Crystal & Symmetry & Case & Method & Result \\
\hline
HgAu$_4$Ge$_2$S$_7$ & Cc & - & r²SCAN & calculated density 6.96 g cm⁻³; energy relative to competing phases 110 meV per atom; cohesion energy 3.19 eV/atom \\
SmPtGa4 & Cmcm & - & r²SCAN & calculated density 9.35 g cm⁻³; energy relative to competing phases 16 meV per atom; Fermi-level density of states 0.26 per eV per atom \\
Ag$_8$Hg$_3$AuGe$_4$Te$_8$S$_8$ & P1 & - & r2SCAN+rVV10 & atomic volume 26.2 A^3/atom \\
Li$_2$ZnF$_4$ & C2/m & - & r²SCAN & shear modulus of elasticity 23 GPa; Young's modulus of elasticity 61 GPa \\
MnFe$_2$Co$_3$ & P4/mmm & - & r²SCAN & atomic volume 11.5 A^3/atom \\
SrFeSbO$_5$ & Pbam & - & r²SCAN & calculated density 5.43 g cm⁻³; energy relative to competing phases 77 meV per atom; cohesion energy 4.96 eV/atom \\
SrNiGe$_2$ & Cmcm & - & r²SCAN & bulk elastic modulus 77 GPa \\
ZrNb (001) surface & P4/nmm & - & r²SCAN & E$_{ads}$(F) from r2SCAN -2.513 eV \\
Mg$_2$CuZn & Cmcm & - & r²SCAN & ΔE$_f$ -0.13 eV/atom \\
LaTa7O19 & P-6c2 & (10-11) surface & r²SCAN & surface energy per unit area 1.28 J/m² \\
CdMn2O4 & I41/amd & - & r²SCAN & highest magnetic moment on any atom 3.25 μ_B; spontaneous magnetization 0.00 T; lowest energy among non-FM spin configurations, referenced to FM -61 meV per magnetic atom \\
ScHf & P-6m2 & - & r²SCAN & elongation of the equilibrium crystal shape 1.04; flatness of the Wulff construction 1; Wulff-shape surface energy Σγ_hkl A$_{hkl}$/ΣA_hkl 1.616 J/m²; nanoparticle formation energy (size 5 nm) 0.326 eV/atom; Wulff shape sphericity Ψ 0.96 \\